First-principles data

cinnabar (HgS) (space group P3221), (10-10) surface, 11.9 Å film
functional: optB86b-vdW
remark: doubtful: it includes the strain energy of another functional's geometry
surface energy: 0.57 J/m²

pyrite-type cobalt ditelluride, (110) face, slab thickness = 4.4 Å
functional: LDA
remark: doubtful: it includes the strain energy of another functional's geometry
surface energy: 0.85 J/m²

calcium carbide-II, (010) face, slab thickness = 6.1 Å
functional: GGA-PBEsol
surface energy: 0.96 J/m²

CoNi3B2 (space group No. 42), (110) face, slab thickness = 3.6 Å
functional: GGA-PBEsol
remark: doubtful: it includes the strain energy of another functional's geometry
surface energy: 3.00 J/m²

NiSiAs (space group No. 216), (110) face, slab thickness = 7.9 Å
functional: PET-OMat-S (machine-learned potential)
surface energy: 0.65 J/m²

ordered MgSn0.5Si0.5N2 (space group No. 82), (100) face, slab thickness = 4.7 Å
functional: GGA-PBEsol
surface energy: 1.61 J/m²

monoclinic KO3Cl, (010) face, slab thickness = 11.2 Å
functional: PBE+D3
surface energy: 0.33 J/m²

CoNiGeSi3 (space group No. 160), (11-20) face, slab thickness = 3.9 Å
functional: LDA
remark: doubtful: it includes the strain energy of another functional's geometry
surface energy: 1.69 J/m²